Calculated properties

GGA-PBEsol run on SrCaTi2O6 (P4/mmm) finished: computed band gap = 1.8 eV
HSE06@PBE run on B6As (R-3m) finished: computed band gap = 3.4 eV; vs experiment: band gap 3.47 eV
GGA-PBEsol run on rhombohedral Hf2 N7 Zr5 (R3̄m, No. 166), -2.25% biaxial strain in the (0001) plane finished: computed band gap = 0.0 eV
GW (G₀W₀@PBE) run on wurtzite BAs (P6₃mc, No. 186) finished: computed band gap = 1.7 eV; vs experiment: BAs (F-43m): band gap 1.8 eV (approximate value)